First-principles data

## Cs2LiBiF6 in #225, gap: HSE06, wavelength: 589, thickness: 500
r2SCAN with independent particles and HSE06's gap, at 589 nm results
refractive index at 589 nm, if that lies below the direct gap: 1.65
birefringence at 589 nm, if that lies below the direct gap: 0.000

## As2O3 in Fdd2, gap: HSE06, wavelength: 589, thickness: 500
r2SCAN+rVV10 with independent particles and HSE06's gap, at 589 nm results
refractive index at 589 nm, if that lies below the direct gap: 1.99
birefringence at 589 nm, if that lies below the direct gap: 0.096

## SrTiF5 in #15, gap: HSE06, wavelength: 589, thickness: 500
r2SCAN with independent particles and HSE06's gap, at 589 nm results
refractive index at 589 nm, if that lies below the direct gap: 1.44
birefringence at 589 nm, if that lies below the direct gap: 0.038

## Rb2LiIrF6 in #225, gap: HSE06, wavelength: 589, thickness: 500
r2SCAN with independent particles and HSE06's gap, at 589 nm results
refractive index at 589 nm, if that lies below the direct gap: 1.59
birefringence at 589 nm, if that lies below the direct gap: 0.000

## GaSeBr in #62, gap: HSE06, wavelength: 589, thickness: 500
r2SCAN+rVV10 with independent particles and HSE06's gap, at 589 nm results
refractive index at 589 nm, if that lies below the direct gap: 2.37
birefringence at 589 nm, if that lies below the direct gap: 0.064

## KCuMn2O6 in #12, gap: HSE06, wavelength: 589, thickness: 500
r2SCAN+U with independent particles and HSE06's gap, at 589 nm results
refractive index at 589 nm, if that lies below the direct gap: 2.38
birefringence at 589 nm, if that lies below the direct gap: 0.520

## Ba5Ta4O15 in #164, gap: G0W0, wavelength: 589, thickness: 500
r2SCAN with independent particles and G0W0's gap, at 589 nm results
refractive index at 589 nm, if that lies below the direct gap: 2.06
birefringence at 589 nm, if that lies below the direct gap: 0.080

## RbNa2BO3 in #59, gap: G0W0, wavelength: 589, thickness: 500
r2SCAN with independent particles and G0W0's gap, at 589 nm results
refractive index at 589 nm, if that lies below the direct gap: 1.53
birefringence at 589 nm, if that lies below the direct gap: 0.034

## LiH6AsO6 in P3, gap: HSE06, wavelength: 589, thickness: 500
r2SCAN+rVV10 with independent particles and HSE06's gap, at 589 nm results
refractive index at 589 nm, if that lies below the direct gap: 1.67
birefringence at 589 nm, if that lies below the direct gap: 0.025

## NaMnF3 in #70, gap: HSE06, wavelength: 589, thickness: 500
r2SCAN+U with independent particles and HSE06's gap, at 589 nm results
refractive index at 589 nm, if that lies below the direct gap: 1.39
birefringence at 589 nm, if that lies below the direct gap: 0.015

## LaNb3O6 in Cm, gap: HSE06, wavelength: 589, thickness: 500
r2SCAN with independent particles and HSE06's gap, at 589 nm results
refractive index at 589 nm, if that lies below the direct gap: 3.20
birefringence at 589 nm, if that lies below the direct gap: 1.187

## K2SnGe2O7 in #15, gap: HSE06, wavelength: 589, thickness: 500
r2SCAN with independent particles and HSE06's gap, at 589 nm results
refractive index at 589 nm, if that lies below the direct gap: 1.76
birefringence at 589 nm, if that lies below the direct gap: 0.030